Calculated properties

Task: estimate the SevenNet-l3i5+D3(BJ) (machine-learned potential) result for Sn$_{2}$Hf$_{2}$Se$_{3}$S$_{5}$ [Cm, monoclinic] (shear strain of +1.5% between the [010] and [100] directions).
Answer: strain-induced change in total energy 0.520 meV per atom and τ 0.475 GPa

Q: What does PBEsol give for La2Sc2SnSi [I4mm] (+1% biaxial strain in the (001) plane)?
A: The a is 4.442 angstrom, the lattice parameter c is 16.20 angstrom, the ρ is 5.345 g cm⁻³, the mean distance to the closest neighbouring atom is 3.021 angstrom, the minimum first-shell coordination distance d$_{min}$ of Sn is 3.053 angstrom and the longest Sn–neighbour distance in the first coordination sphere is 3.351 angstrom.

Q: What does r2SCAN give for P$_{2}$O$_{2}$S [I4/mmm, tetragonal]?
A: The calculated bandgap is 0.00 eV.

Q: What does r2SCAN give for the barium tantalum titanium oxide Ba$_{3}$TaTi$_{2}$O$_{9}$ [P4/mmm, tetragonal] ((001) plane strained biaxially by -1%)?
A: The a is 3.994 angstrom, the lattice parameter c is 12.25 angstrom, the ρ is 7.074 g cm⁻³, the mean distance to the closest neighbouring atom is 2.149 angstrom, the minimum first-shell coordination distance d$_{min}$ of Ta is 1.997 angstrom and the longest Ta–neighbour distance in the first coordination sphere is 1.999 angstrom.

Task: estimate the r2SCAN+rVV10 result for MgCo2O4 [Pmmn] (-1.2% biaxial strain in the (100) plane).
Answer: strain-induced change in total energy 3.363 meV per atom and average in-plane stress (tensile positive) -4.857 GPa

Q: What does rev-vdW-DF2 give for Pb3HgNbP4 [P-43m] (at 8 GPa)?
A: The calculated bandgap is 0.00 eV.

Task: estimate the PET-OMat-S+D3(BJ) (machine-learned potential) result for In$_{4}$Se$_{3}$S [P3m1, trigonal].
Answer: mean atomic volume 28.7 A^3/atom

Task: estimate the GFN1-xTB (tight binding) result for willemite-II silicon nitride ((111) plane strained biaxially by +1.2%).
Answer: strain-induced change in total energy 4.011 meV per atom and average in-plane stress (tensile positive) 5.088 GPa